tetragonal MgLi14F16 (I4/mmm, No. 139), element: Li, temperature: 800, vacancies: 0 by PET-MAD, by classical dynamics -> log10 of Li's tracer diffusion coefficient (or its upper limit) at 800 K in the perfect crystal, in dynamics under a universal potential -5.92 cm²/s, log10 of Li's ionic conductivity (or its upper limit) at 800 K in the perfect crystal, in dynamics under a universal potential -0.67 S/cm, activation energy of Li's diffusion in the perfect crystal, in dynamics under a universal potential 0.50 eV